Simulation summary

formula & system & theory & remark & electronic energy of the sixth intermediate relative to the separated reactants (adduct) [kJ/mol] & electronic energy of the seventh transition state relative to the separated reactants (Si-N breaks) [kJ/mol] & electronic energy of the post-reactive complex measured from the reactants at infinite separation [kJ/mol] \\
\hline
NH$_3$-assisted hydrolysis of the Si–N bond in the silicon nitride cluster model Si(NH$_2$)F$_2$-N(SiH$_3$)$_2$ in aqueous solution & 3 further explicit waters, etchant at 1 mol/L, associative path & ωB97M-V/SMD//B3LYP-D4 & this method missed its lab check & -99.8 & -94.2 & -125.6 \\